{"compound": "monoclinic HfO2", "space_group": "P21/c", "system": "Ba on Hf's site next to Zr on Hf's site", "method": "DFT-HSE06", "total magnetisation (charge state -2) [Bohr magnetons]": 0}
{"compound": "Ge₂As₂Te₅", "space_group": "P3̄m1", "method": "DFT-HSE06", "calculated single-layer band gap [eV]": 0.61}
{"compound": "Al₂Ba₃F₁₂", "space_group": "Pnnm", "system": "hydrogen interstitial defect (Hᵢ), growth conditions most conducive to defect formation", "method": "r2SCAN with HSE06 band edges", "charge-state +1 formation energy (EF at the VB maximum) [eV]": -3.62, "charge-state -1 formation energy (EF at the VB maximum) [eV]": 8.67}
{"compound": "anti-bixbyite trimagnesium diphosphide", "system": "oxygen atom occupying a phosphorus lattice site (O_{P}), Wyckoff 24d, x = 0.27, y = 0, z = 0.25", "method": "r2SCAN with HSE06 band edges", "(+/0) defect level above the top of the valence band [eV]": 1.99, "(+/0) defect level below the bottom of the conduction band [eV]": 0.25}